First-principles data

Formula; Case; Theory; Largest displacement of an atom of the sheet [Å]; Net spin moment [μB]
one H2 molecule on free-standing graphene with a 21.8° tilt boundary of pentagons and heptagons; at its physisorption site; r²SCAN+rVV10; 0.02; 0.00